Calculated properties

compound	symmetry	system	theory	remark	emission FWHM at 0 K for hole capture in charge state -2 [eV]
alpha-quartz SiO2	P3221	Mg(Si)-Vac(O), spin magnetic moments of 1 and 0 μB in charge states -1 and -2, respectively, metastable in charge state -2	HISS	such values missed their lab check	0.71